Calculated properties

Si(100)-(2×1):Cl with one Cl per dimer atom versus amorphous SiO$_2$ with 4.1 OH nm⁻², initial uptake of Mo(CO)6 with no inhibitor, 10 Pa precursor partial pressure / transition-state theory on optB88-vdW//r²SCAN+rVV10 (no better than guessing on published processes) (remark: r2SCAN+rVV10 missed its lab check on sticking probabilities; first steps on ideal surfaces, not a film's selectivity; one patch of a glass that a learned potential made; the slab has a lower form; this approach missed its lab check on selectivity) / log10 of the uptake rate on Cl-terminated Si over that on SiO2 (150 °C) -9.3 / log10 of the uptake rate on Cl-terminated Si over that on SiO2 (250 °C) -7.2 / log10 of the uptake rate on Cl-terminated Si over that on SiO2 (350 °C) -5.8